First-principles data

Calculations on BaLaZn2Sn2 (P-3m1, #164) (constrained to the BaSrZn2Sn2 lattice) with r2SCAN (remark: doubtful) yield an intrinsic resistivity at 300 K of 124.9 μΩ-cm.

Calculations on Mn2B (I4/mcm, #140) with CHGNet 0.3.0 (machine-learned potential) yield a softest optical mode frequency at q = 0 (negative if unstable) of -272.8 cm^-1.